Calculated properties

With LAK on r²SCAN geometries, we obtain for an In atom (bonded to 6 O; 3.44 Å from the defect) at an O vacancy holding two H (charge 0; as two H on metals; the missing O was bonded to 2 In and 2 Ga; nearest metals Ga at 1.6 Å, Ga at 1.9 Å, In at 2.9 Å, In at 3.4 Å and In at 3.5 Å) in a-In–Ga–Zn–O with cation ratio In:Ga:Zn = 3:2:1 (remark: such values missed their lab check, which had only other elements; a learned potential made the glass; includes a lasting rearrangement of the glass) a quadrupole coupling C_Q of ¹¹⁵In of -115 MHz.